Computed values

HSE06 gives MgCu2Zn4 [I4/mmm] a calculated Eg of 0.00 eV.